DFT results

* pair of neutral Te and Pt atoms in vacuum, lowest-lying state found, unrestricted orbitals: scalar-relativistic r²SCAN net number of unpaired electrons at 0.9 Å 0.00, net number of unpaired electrons at 1 Å 0.00, net number of unpaired electrons at 1.1 Å 0.00, net number of unpaired electrons at 1.2 Å 2, net number of unpaired electrons at 1.3 Å 2, net number of unpaired electrons at 1.4 Å 2
* ZnO (zinc(II) oxide) (P6$_{3}$mc, #186), Cu replacing Zn at the I$_{2}$ fault, (0001) plane,, charge state -1: r²SCAN (remark: not checked against measurements; the charge may not stay on the guest) dopant segregation energy at the site closest to the fault plane, taken from the side of the polar fault with the lower dopant energy, negative values meaning segregation is favored 0.048 eV, dopant segregation energy at the most favorable site near the fault, taken from the side of the polar fault with the lower dopant energy, negative values meaning segregation is favored 0.026 eV
* MoO$_{2}$Br$_{2}$ + SiH$_{4}$ → MoO$_{2}$(SiH$_{3}$)Br + HBr (silylation, gas phase): transition-state theory with Eckart tunneling on ωB97M-V//ωB97X-D3(BJ) (remark: not checked against measurements) log10 of the reaction efficiency k/k$_{coll}$ at 100 °C in the high-pressure limit -26.7, log10 of the reaction efficiency k/k$_{coll}$ at 200 °C in the high-pressure limit -21.8, log10 of the reaction efficiency k/k$_{coll}$ at 300 °C in the high-pressure limit -18.5, log10 of the reaction efficiency k/k$_{coll}$ at 400 °C in the high-pressure limit -16.2
* a-InGaZnO$_{4}$ cooled at a rate of 3 × 10¹² K/s, Zn atom (bonded to 4 O; 3.31 Å from the defect) at an O vacancy (charge 0; the missing O was bonded to 1 In, 1 Ga and 2 Zn; nearest metals Zn at 1.4 Å, Zn at 1.7 Å, In at 2.3 Å, Ga at 2.7 Å and Ga at 3.1 Å): HSE06 on r²SCAN geometries (remark: such values missed their lab check; a learned potential made the glass; includes a lasting rearrangement of the glass) ⁶⁷Zn quadrupolar coupling constant C_Q -28.4 MHz
* Si (silicon), F–C defect pair ($\mathrm{F_{i}}$–$\mathrm{C_{Si}}$), charge +1, atom: F with 2 Si at 1.74 to 1.79 Å, part of the defect: r²SCAN ΔSCF (remark: such values missed their lab check, which had only other elements; one k-point can split like atoms by about 0.3 eV) F 1s BE shift referenced to the F_i defect with charge +1 0.03 eV, initial-state component of the F 1s XPS chemical shift, referenced to the fluorine interstitial in the +1 charge state 0.07 eV, F 1s XPS shift due to final-state effects (referenced to interstitial fluorine in the +1 charge state) -0.04 eV
* SiC (silicon carbide) (P6$_{3}$mc, #186), Hf_Si at the (4,1) SF on (0001), 4H stacking, Zhdanov numbers ordered toward the Si-polar face, net charge 0, vs. its bulk k site: PBEsol on rescaled r²SCAN geometries (VASP) (remark: not checked against measurements) E$_{site}$ at d = 0.3 Å from the fault center (cation-face side, cubic layer) 0.165 eV, E$_{site}$ (cubic stacking, 2.2 Å from the fault midplane toward the anion face) 0.173 eV, E$_{site}$ (cubic stacking, 4.7 Å from the fault midplane toward the anion face) 0.009 eV
* layered hexagonal ZnO alloyed with Mg (25% of the cation sublattice), flat layers imposed, 0 GPa, Zn$_{36}$Mg$_{12}$O$_{48}$ quasirandom supercell, single configuration: r²SCAN (remark: not checked against measurements) lattice constant a 3.441 Å, lattice constant c 4.378 Å
* amorphous Ga2O3, Ga atom (bonded to 4 O; to 5 O without the defect; 2.18 Å from the defect) at interstitial H (charge -1; as a hydroxyl; nearest metals Ga at 2.2 Å, Ga at 2.7 Å, Ga at 3.0 Å, Ga at 3.2 Å and Ga at 3.3 Å): r²SCAN (remark: not checked against measurements; a learned potential made the glass; metals trap two of the electrons, and in HSE06 such forms are almost never as stable as charge +1; includes a lasting rearrangement of the glass; without the cell's charged background, about 0.2 eV higher per unit of positive charge; with the core hole its sign may differ) initial-state Ga 1s core-level shift (CLS) from the mean Ga binding energy in the defect-free film 0.18 eV, defect-induced initial-state shift in the Ga 1s binding energy of the same atom -0.12 eV
* gas-phase reaction PtCp2 + H2O → PtCp(OH) + CpH: PBE0-D3(BJ) (remark: not checked against measurements) ΔrH(298 K) 115.1 kJ mol⁻¹, entropy change of the reaction at 298 K and 1 bar 28 J/(mol K)
* 4-layer MoS$_{2}$ with AbA BaB AcA CaC stacking, site order: bottom to top, uppercase = anion: DFT-LDA (remark: not checked against measurements) ⟨φ⟩_2 − ⟨φ⟩_1 (layer averages of the electrostatic potential at the atoms, numbered from the lowest layer) 13.6 mV, ⟨φ⟩_3 − ⟨φ⟩_2 (layer averages of the electrostatic potential at the atoms, numbered from the lowest layer) -81.1 mV, ⟨φ⟩_4 − ⟨φ⟩_3 (layer averages of the electrostatic potential at the atoms, numbered from the lowest layer) -15.4 mV
* gas-phase ion-pair formation e⁻ + Hf(CF3)(OMe)3 → Hf(CF3)(OMe)2⁺ (rearranged) + OCH3⁻ + e⁻: r²SCAN-D4//ωB97X-D3(BJ) (remark: not checked against measurements) thermodynamic threshold energy at 0 K 8.69 eV
* B substituting for Si at the coincidence interface of tetragonal WSi2(110) with Ti-terminated TiN(111), one solute atom per 0.71 nm², matched at 4:9 surface cells, rotated by 0.2°, TiN strained by 1.2% and 0.4%: r²SCAN (remark: this method missed its lab check; an idealized interface, with no sites tried inside the TiN; the conductor would break within itself first) Rice-Wang change in work of separation per solute atom, solute on the WSi$_{2}$ fracture surface (negative if embrittling) 0.78 eV, ΔW$_{sep}$/A, solute on the WSi$_{2}$ fracture surface 0.18 J/m²
* reaction Mg(SH)(g) + e⁻ → Mg(g) + SH⁺(g) + 2e⁻: r²SCAN-D4//ωB97X-D3(BJ) (remark: not checked against measurements) thermodynamic threshold energy at 0 K 12.61 eV
* gas-phase EI fragmentation pathway CH$_{2}$FCHF$_{2}$ + e⁻ → CH$_{2}$FCHF + F⁺ + 2e⁻, parent molecule: 1,1,2-trifluoroethane: PBE0-D3(BJ)//ωB97X-D3(BJ) thermodynamic threshold energy at 0 K 22.33 eV
* Mo in place of one Si atom 2.7 Å below the Si-terminated hexagonal MoSi2(10-11) surface: r²SCAN+rVV10 on rescaled rev-vdW-DF2 geometries (remark: the same calculation in rev-vdW-DF2 missed its lab check on pure metals) Mo_Si defect formation energy with chemical potentials from solid Mo and solid Si 1.86 eV, ΔE$_{seg}$ (this site minus the equivalent site at 4.5 Å depth) -0.57 eV
* theta-aluminium oxide, Al-site Mg, most stable configuration of each charge state: DD-r²SCAN (remark: not checked against measurements) (+1/0) donor level above the valence band 1.33 eV, pressure coefficient of the (+1/0) charge transition level with respect to the valence band edge -9 meV/GPa, pressure coefficient of E$_{C}$ − ε(+1/0) 54 meV/GPa